Simulation summary

According to WC, Rh4Al3Zn [No. 229] (remark: doubtful: it includes the strain energy of another functional's geometry) has a RhZn–RhAl mixing energy (Pm-3m endmembers as reference) of -45.40 meV atom⁻¹.